First-principles data

At the HSE06+D3 level, C12H8N4S2 in P2_1/c shows a formation enthalpy of 0.15 eV per atom.
According to diffusion Monte Carlo on cohesion (with LDA's fixed nodes), BeMoO4 (beryllium molybdate) in I-4 has a DMC cohesive energy of 5.61 eV per atom.